- RhSi₂ (space group Fm-3m): isotropic Eliashberg theory in PBEsol superconducting Tc within the isotropic approximation to Eliashberg theory 4.3 K
- CaErTe₂ (space group R-3m): isotropic Eliashberg theory in r2SCAN superconducting Tc within the isotropic approximation to Eliashberg theory 0.0 K
- CuAs (space group P6₃/mmc): isotropic Eliashberg theory in PBEsol superconducting Tc within the isotropic approximation to Eliashberg theory 3.5 K
- NaBaSn₂ (space group Amm2), spin-orbit: if heavy: Eliashberg theory (on r2SCAN's linear response, with PBEsol's spin-orbit correction) superconducting Tc within the isotropic approximation to Eliashberg theory 0.0 K, anisotropic Migdal–Eliashberg critical temperature Tc (r²SCAN, SOC-corrected where applicable) 0.0 K, electron-phonon interaction constant λ 0.29, Allen-Dynes logarithmic average frequency ωln (r2SCAN, any SOC correction included) 8.2 meV, Sommerfeld coefficient γ (r2SCAN, SOC-corrected where applicable) 3.89 mJ/(mol K²), electron–phonon coupling constant times mean square phonon energy (r2SCAN, including any spin–orbit correction) 30 meV²
- orthorhombic Y₃Ge₅: isotropic Eliashberg theory in r2SCAN superconducting Tc within the isotropic approximation to Eliashberg theory 4.9 K
- MgAgIn₁₄ (space group P4/mmm): isotropic Eliashberg theory in r2SCAN superconducting Tc within the isotropic approximation to Eliashberg theory 3.4 K
- Nb₃B₂ (space group P4/mbm): isotropic Eliashberg theory in r2SCAN superconducting Tc within the isotropic approximation to Eliashberg theory 0.0 K
- Ho₃N₂Se (space group P6₃/mmc): isotropic Eliashberg theory in PBEsol superconducting Tc within the isotropic approximation to Eliashberg theory 0.0 K
- AsTe (space group Fm-3m): isotropic Eliashberg theory in PBEsol superconducting Tc within the isotropic approximation to Eliashberg theory 6.3 K
- Cu7Ge3 (space group C2/m): isotropic Eliashberg theory in r2SCAN superconducting Tc within the isotropic approximation to Eliashberg theory 0.2 K
- Ag₃SiS₄ (space group I-42m): isotropic Eliashberg theory in r2SCAN superconducting Tc within the isotropic approximation to Eliashberg theory 3.1 K
- TbNi₂Ir₃ (space group P6/mmm): isotropic Eliashberg theory in r2SCAN superconducting Tc within the isotropic approximation to Eliashberg theory 1.5 K
- ε-Hf₃N₂: isotropic Eliashberg theory in r2SCAN superconducting Tc within the isotropic approximation to Eliashberg theory 0.0 K
- CaNi₅Si₂ (space group I4/mmm), spin-orbit: if heavy: isotropic Eliashberg theory in r2SCAN superconducting Tc within the isotropic approximation to Eliashberg theory 0.0 K
- In₃Se₄ (space group Fd-3m): isotropic Eliashberg theory in r2SCAN superconducting Tc within the isotropic approximation to Eliashberg theory 4.9 K
- NiGa₅ (space group I4/mcm): isotropic Eliashberg theory in r2SCAN superconducting Tc within the isotropic approximation to Eliashberg theory 0.0 K
- LaRhGa₄Ge₂ (space group P4/mmm): isotropic Eliashberg theory in PBEsol superconducting Tc within the isotropic approximation to Eliashberg theory 1.4 K
- rock-salt VC (space group Fm-3m): isotropic Eliashberg theory in r2SCAN superconducting Tc within the isotropic approximation to Eliashberg theory 18.1 K [experiment: superconducting temperature = 3.2 K (NaCl type, after C+ ion implantation)]
- La₄Rh₃Si (space group Pmm2): isotropic Eliashberg theory in r2SCAN superconducting Tc within the isotropic approximation to Eliashberg theory 1.4 K
- WMo₅ (space group Cmmm): isotropic Eliashberg theory in r2SCAN superconducting Tc within the isotropic approximation to Eliashberg theory 0.3 K
- In₃SnO₆ (space group R-3): isotropic Eliashberg theory in r2SCAN superconducting Tc within the isotropic approximation to Eliashberg theory 0.0 K
- NiPdGe (space group P4/nmm): isotropic Eliashberg theory in r2SCAN superconducting Tc within the isotropic approximation to Eliashberg theory 0.0 K
- Sr2Mg2Zn15 (space group R-3m): isotropic Eliashberg theory in r2SCAN superconducting Tc within the isotropic approximation to Eliashberg theory 0.8 K
- Sc₃AlO (space group Pm-3m), spin-orbit: if heavy: isotropic Eliashberg theory in r2SCAN superconducting Tc within the isotropic approximation to Eliashberg theory 0.5 K